Calculated properties

[r2SCAN] LaN₅Ni₂Th₂ (space group Immm): formation energy = -1.19 eV/atom
[r2SCAN] O₇S₂Ti (space group R3): formation energy = -1.87 eV/atom
[HSE06+D3] NO₂ScZn₂ (space group R-3m): formation energy = -1.83 eV/atom
[r2SCAN+D4] Cl₂TeTh (space group P2₁/m): formation energy = -2.12 eV/atom
[r2SCAN] Nb₅Sb₄ (space group I4/m): formation energy = -0.37 eV/atom
[r2SCAN+rVV10] BiNaO₆Te (space group P312): formation energy = -1.23 eV/atom
[rVV10] LiYF4 (space group I41/a): formation energy = -3.93 eV/atom
[r2SCAN] AlIr₂Si₃ (space group Pn-3m): formation energy = -0.64 eV/atom
[r2SCAN] M'-type LuO₄Ta: formation energy = -3.52 eV/atom
[r2SCAN] Co₆MgP₄ (space group P-6m2): formation energy = -0.54 eV/atom
[r2SCAN+rVV10] Sc2O2Se (space group P-3m1): formation energy = -3.27 eV/atom
[r2SCAN+rVV10] Cs₃SbTe₄ (space group P1): formation energy = -0.83 eV/atom
[LDA] O₁₆Rh₃ScV₄ (space group C2/m): formation energy = -2.25 eV/atom
[r2SCAN] BaPd₂Si (space group Pnma): formation energy = -0.75 eV/atom
[r2SCAN] ScIrSb (space group Pnma): formation energy = -0.89 eV/atom
[r2SCAN+rVV10] AlSb₃Zr₂ (space group P-4m2): formation energy = -0.67 eV/atom
[r2SCAN] CoNiSb (space group Cmcm): formation energy = 0.11 eV/atom
[r2SCAN] cubic BAs (space group F-43m): formation energy = -0.10 eV/atom
[r2SCAN+rVV10] grossular (Al₂Ca₃O₁₂Si₃): formation energy = -3.38 eV/atom [lab value: formation enthalpy = -6646 kJ/mol (298 K)]
[r2SCAN] CaCuAl2 (space group R-3m): formation energy = -0.34 eV/atom
[r2SCAN+rVV10] Ge₂O₆Pb (space group P-31m): formation energy = -1.62 eV/atom
[r2SCAN] wurtzite-stannite Cu2ZnGeS4 (space group Pmn21): formation energy = -0.56 eV/atom
[r2SCAN+rVV10] Se₄TaTl₃ (space group I-43m): formation energy = -0.68 eV/atom
[r2SCAN] Tb₂Al₃C₃H₂ (space group R3m): formation energy = -0.49 eV/atom